amorphous Sn70Ga30 oxide was studied in r²SCAN with HSE06's shift (remark: a learned potential made the glass), where its index of refraction (n) for 633 nm light equals 2.023.
Within r²SCAN with HSE06's shift, amorphous BCN:H (40 at.% B, 23 at.% C, 10 at.% N and 27 at.% H, 1.783 g/cc) (remark: a learned potential made the glass; this method failed a lab check: refractive index) is found to have an index of refraction (n) for 633 nm light of 2.342.
Within r²SCAN with HSE06's shift, amorphous In20.2Zn8.7Sn7.1Hf3.6O60.4 (remark: a learned potential made the glass) is found to have an index of refraction (n) for 633 nm light of 2.085.
Within r²SCAN with HSE06's shift, amorphous Sn20.2Zn8.3Si7.6O63.9 (remark: a learned potential made the glass) is found to have an index of refraction (n) for 633 nm light of 1.931.
amorphous Zr26.7Te6.7O66.7 was studied in r²SCAN with HSE06's shift (remark: a learned potential made the glass), where its index of refraction (n) for 633 nm light equals 2.196.
amorphous Sn45Zn21Ga20Zr14 oxide was studied in r²SCAN with HSE06's shift (remark: a learned potential made the glass), where its index of refraction (n) for 633 nm light equals 2.046.
Within r²SCAN with HSE06's shift, amorphous In19.2Hf9.2Zn5.4Sn4.6O61.7 (remark: a learned potential made the glass) is found to have an index of refraction (n) for 633 nm light of 2.075.
Within r²SCAN with HSE06's shift, amorphous Sn63Zn37 oxide (remark: a learned potential made the glass) is found to have an index of refraction (n) for 633 nm light of 2.071.
Within r²SCAN with HSE06's shift, amorphous Zn26.6Sn15.6O57.8 (remark: a learned potential made the glass) is found to have an index of refraction (n) for 633 nm light of 2.093.
amorphous Sn16.3In10.6Zn6.5Ga4.6O62 was studied in r²SCAN with HSE06's shift (remark: a learned potential made the glass), where its index of refraction (n) for 633 nm light equals 2.081.
amorphous Zn62Hf28Al10 oxide was studied in r²SCAN with HSE06's shift (remark: a learned potential made the glass), where its index of refraction (n) for 633 nm light equals 1.984.
amorphous Zn32In14.4O53.6 was studied in r²SCAN with HSE06's shift (remark: a learned potential made the glass), where its index of refraction (n) for 633 nm light equals 2.168.